{"compound": "As4Ba3Cu4", "space_group": "C2/m, no. 12", "method": "r²SCAN", "remark": "metallic, and in good metals electrons carry most of the heat", "ratio of bulk modulus to shear modulus": 1.33, "speed of sound (longitudinal) [km s⁻¹]": 3.79, "transverse elastic wave velocity vt [km s⁻¹]": 2.32, "average speed of sound [km s⁻¹]": 2.56, "TD [K]": 265, "minimal lattice thermal conductivity (k_min) [W/mK]": 0.57}
{"compound": "Fe3O16V5", "space_group": "P2, no. 3", "method": "HSE06", "calculated energy band gap [eV]": 1.07}